Formula & Space group & Case & Method & Remark & Result \\
\hline
triclinic PbAuNaTe$_2$ & #2 & tin incorporated on the lead sublattice, 1-in-6 replacement & r²SCAN & - & lattice parameter a 4.977 angstrom; b-axis lattice constant 7.943 angstrom; lattice constant c 8.311 angstrom; average nearest-neighbor distance at the 6-coordinate dopant site 3.276 angstrom; per-atom volume change ΔV/V$_0$ -0.433 % \\
orthorhombic Co$_2$Si (110) surface & #62 & t$_{film}$ = 4.4 Å & r²SCAN & - & mean nearest-neighbor separation 2.254 angstrom; slab thickness between the outermost nuclei 3.786 angstrom; shortest interatomic distance d$_{min}$ 2.190 angstrom \\
cubic AlCoMn$_2$ & #216 & vanadium incorporated on the manganese sublattice (next to 4 Co and 4 Mn), 1-in-16 replacement & vdW-DF2 & doubtful & total magnetization of the cell 14 μ_B; maximum site-projected spin moment 2.743 μ_B \\
monoclinic PtRb$_2$Te$_2$ & #12 & bismuth incorporated on the platinum sublattice, 1-in-7 replacement & MS0 & doubtful: it includes the strain energy of another functional's geometry & substitutional energy 1.3 eV \\
hexagonal Cd$_2$Gd (11$\bar{2}$0) surface & #191 & t$_{film}$ = 4.9 Å & GGA-PBEsol & - & computed band gap E$_g$ 0.0 eV \\
rhombohedral Pb$_2$CGe (11$\bar{2}$0) surface & #160 & t$_{film}$ = 4.0 Å & r²SCAN & - & computed E$_g$^dir 0.620 eV \\
monoclinic RuBa$_2$O$_2$Se$_2$ & #12 & - & r²SCAN & - & maximum site-projected spin moment 1.247 μ_B \\
tetragonal Rh$_5$FeMg$_4$ (101) surface & #123 & t$_{film}$ = 9.0 Å & HSE & doubtful: it includes the strain energy of another functional's geometry & surface energy 2.0 J m⁻² \\